First-principles data

[r2SCAN+rVV10] AgMnTe2 [P1]: saturation magnetic polarisation Js = 0.001 T, spin polarization at EF = 2 %
[r2SCAN+rVV10] C20H28CoN4O12 [P-1, #2]: saturation magnetic polarisation Js = 0.062 T
[r2SCAN+U] KPuIrO6 [Imma, #74]: saturation magnetic polarisation Js = 0.057 T, spin polarization at EF = 52 %
[r2SCAN+rVV10] C28H28CoN2O6 [P-1, #2]: saturation magnetic polarisation Js = 0.061 T